Computed values

formula & system & method & remark & result \\
\hline
amorphous InGaZnO$_{4}$ quenched at 3 K/ps & O atom (neighbours Ga at 1.81 Å (which has 4 O), Ga at 1.94 Å (5 O), In at 2.29 Å (6 O), In at 2.29 Å (6 O)), quenched structure 8, no defects, broadening of 1 eV, energy axis shifted so the ZnO peak matches experiment & r2SCAN with a full core hole & such values missed their lab check; a learned potential made the glass & O K-edge absorption threshold (taken at a cross-section of 0.25 Mb) 532.61 eV; absorption-weighted mean photon energy ⟨E⟩ at the O K edge from 528 to 548 eV 538.97 eV; O K-edge XANES peak energy (peak 1 of 2) 534.3 eV; energy of the 2nd of 2 peaks in the O K-edge XANES 537.8 eV \\
amorphous In-Ga oxide (In:Ga = 1:1) & O atom (neighbours In at 2.06 Å (which has 5 O), In at 2.06 Å (5 O), In at 2.11 Å (6 O); 2.77 Å from the defect) at an O vacancy (charge 0; the missing O was bonded to 3 In and 1 Ga; nearest metals Ga at 1.5 Å, In at 2.0 Å, In at 2.4 Å, In at 2.5 Å and Ga at 3.5 Å), 1 eV broadening, energy scale calibrated to ZnO's measured peak & r2SCAN with a full core hole & such values missed their lab check; a learned potential made the glass & O K-edge absorption threshold (taken at a cross-section of 0.25 Mb) 531.38 eV; absorption-weighted mean photon energy ⟨E⟩ at the O K edge from 528 to 548 eV 538.33 eV; O K-edge XANES peak energy (peak 1 of 3) 532.6 eV; energy of the 2nd of 3 peaks in the O K-edge XANES 535.6 eV; position of the 3rd of 3 oxygen K-edge X-ray absorption peaks 539.3 eV \\
amorphous GaZnO_x (Ga/Zn = 1/5) & mean spectrum of 8 random O atoms, quenched structure 3, no defects, broadening of 1 eV, energy axis shifted so the ZnO peak matches experiment & r2SCAN with half a core hole & such values missed their lab check; a learned potential made the glass & O K-edge absorption threshold (taken at a cross-section of 0.25 Mb) 532.23 eV; absorption-weighted mean photon energy ⟨E⟩ at the O K edge from 528 to 548 eV 538.98 eV; X-ray energy at which the O K-edge absorption has its only peak 536.7 eV \\
amorphous InZnO_x (In/Zn = 1/1) & O atom (neighbours Zn at 1.95 Å (which has 4 O), Zn at 1.98 Å (4 O), In at 2.17 Å (5 O), In at 2.21 Å (6 O)), quenched structure 7, no defects, broadening of 1 eV, energy axis shifted so the ZnO peak matches experiment & r2SCAN with a full core hole & such values missed their lab check; a learned potential made the glass & O K-edge absorption threshold (taken at a cross-section of 0.25 Mb) 531.74 eV; absorption-weighted mean photon energy ⟨E⟩ at the O K edge from 528 to 548 eV 538.32 eV; O K-edge XANES peak energy (peak 1 of 2) 533.9 eV; energy of the 2nd of 2 peaks in the O K-edge XANES 537.4 eV \\